Bi1 S3 Tl1 (Pnma) was studied in r²SCAN+rVV10, where its energy of formation equals -0.30 eV per atom.
Within PBEsol+U+V (U and V by linear response), Fe1 Na2 O3 (C2) (element: Fe) is found to have a largest moment of an atom by PBEsol+U+V of 3.88 μB.
As1 Ca5 Sb3 (P63/mcm) was studied in r²SCAN, where its energy of formation equals -1.16 eV per atom.
Co1 Ta1 Te2 (P21/c) was studied in GGA-PBE, where its energy of formation equals -0.32 eV per atom.
Within r²SCAN, O2 Si1 (Fd-3m) is found to have a computed band gap of 6.05 eV. Experimentally, O2 Si1 (hexagonal, P3121) has a band gap of 8.9 eV (direct).
I1 Re1 Se1 (I-4m2) was studied in optB86b-vdW, where its volume equals 24.0 Å³ per atom.
Within r²SCAN+U, Fe2 O6 Th1 U1 (Pmc21) is found to have a density of 9.08 g/cm³ and an energy above competing phases of 97 meV/atom.
Ga1 Mn3 O6 (Ia-3) was studied in r²SCAN+U, where its energy of formation equals -2.06 eV per atom.
Within vdW-DF-cx, ordered Sr0.5Ca0.5Se0.5S0.5 (P4mm) is found to have an energy of formation of -2.17 eV per atom.
Lu3 N1 O2 Se1 (R3m) was studied in r²SCAN, where its volume equals 15.5 Å³ per atom.
Within r²SCAN, Ca1 H5 Mg1 Rh1 (P4/nmm) is found to have a net moment of 0.00 μB per atom.
Within HSE06, Cs2 Cu1 Sb1 (Cmcm) is found to have a computed band gap of 1.83 eV.
Within r²SCAN+U, Fe3 La4 O12 (P-1) is found to have an energy of formation of -2.71 eV per atom.
ordered K0.8Na0.2AlTe2 (I-4) was studied in HSEsol, where its volume equals 34.6 Å³ per atom.
Cl6 N1 Rb3 (Immm) was studied in r²SCAN, where its density equals 2.41 g/cm³ and its cohesive energy equals 2.87 eV/atom.
ordered In0.25Al0.75As (I-42m) was studied in r²SCAN, where its density equals 4.27 g/cm³, its energy above competing phases equals 5 meV/atom and its cohesive energy equals 3.64 eV/atom.